Computed values

r2SCAN run on FeAl2Ge (Pmma, No. 51) finished: density = 4.92 g/cm^3, signed distance to the hull of all other phases (positive above) = 37 meV per atom, energy of cohesion = 4.08 eV atom⁻¹, total DOS at the Fermi energy = 0.05 per eV per atom
r²SCAN+U run on Cu3NiO5 (P-1, No. 2) finished: density = 6.26 g/cm^3, signed distance to the hull of all other phases (positive above) = 95 meV per atom
r2SCAN run on TiCrC2 (P63/mmc), no spin finished: density = 5.68 g/cm^3, energy of cohesion = 6.28 eV atom⁻¹, total DOS at the Fermi energy = 0.077 per eV per atom
r²SCAN+rVV10 run on Mg2P2O6·10H2O (Cm, No. 8) finished: density = 1.99 g/cm^3, signed distance to the hull of all other phases (positive above) = 58 meV per atom, energy of cohesion = 4.03 eV atom⁻¹
r2SCAN run on AlRhZrO5 (Cc, No. 9) finished: density = 5.75 g/cm^3, signed distance to the hull of all other phases (positive above) = 118 meV per atom, energy of cohesion = 6.23 eV atom⁻¹
r²SCAN+rVV10 run on TlSbTe2 (thallium antimony telluride) (R-3m, No. 166) finished: density = 7.29 g/cm^3, signed distance to the hull of all other phases (positive above) = 43 meV per atom, energy of cohesion = 2.74 eV atom⁻¹, total DOS at the Fermi energy = 0.08 per eV per atom
r²SCAN+rVV10 run on CsInTe2 (I4/mcm, No. 140) finished: density = 5.38 g/cm^3, signed distance to the hull of all other phases (positive above) = -71 meV per atom, energy of cohesion = 3.03 eV atom⁻¹
r²SCAN+rVV10 run on FeTiAsSe2 (C2/m, No. 12) finished: density = 5.96 g/cm^3, signed distance to the hull of all other phases (positive above) = 160 meV per atom, energy of cohesion = 4.34 eV atom⁻¹, total DOS at the Fermi energy = 0.53 per eV per atom
r2SCAN run on MgW2MoN6 (P1, No. 1) finished: density = 8.52 g/cm^3, signed distance to the hull of all other phases (positive above) = 232 meV per atom, energy of cohesion = 5.68 eV atom⁻¹
r²SCAN+U run on LiMnRuO4 (P3_121, No. 152) finished: density = 5.09 g/cm^3, signed distance to the hull of all other phases (positive above) = 59 meV per atom, total DOS at the Fermi energy = 0.31 per eV per atom
r2SCAN run on Ti5Si2C3 MAX phase finished: density = 4.46 g/cm^3, signed distance to the hull of all other phases (positive above) = 13 meV per atom, energy of cohesion = 6.46 eV atom⁻¹, total DOS at the Fermi energy = 0.28 per eV per atom
r2SCAN run on Ca2GaSnN3 (Cmc2_1, No. 36) finished: density = 4.98 g/cm^3, signed distance to the hull of all other phases (positive above) = 82 meV per atom, energy of cohesion = 4.21 eV atom⁻¹
r2SCAN run on La3CuO5 (P2_1/m, No. 11) finished: density = 5.94 g/cm^3, signed distance to the hull of all other phases (positive above) = 28 meV per atom, energy of cohesion = 6.46 eV atom⁻¹
r2SCAN run on CuAl3O5 (P2_1/c, No. 14) finished: density = 4.35 g/cm^3, signed distance to the hull of all other phases (positive above) = 34 meV per atom, energy of cohesion = 6.03 eV atom⁻¹
r2SCAN run on Ag2HfSiO5 (P2_1/c, No. 14) finished: density = 6.87 g/cm^3, signed distance to the hull of all other phases (positive above) = 80 meV per atom, energy of cohesion = 5.71 eV atom⁻¹
r2SCAN run on TiWSn4 (F222, No. 22) finished: density = 9.18 g/cm^3, energy of cohesion = 4.27 eV atom⁻¹, total DOS at the Fermi energy = 0.557 per eV per atom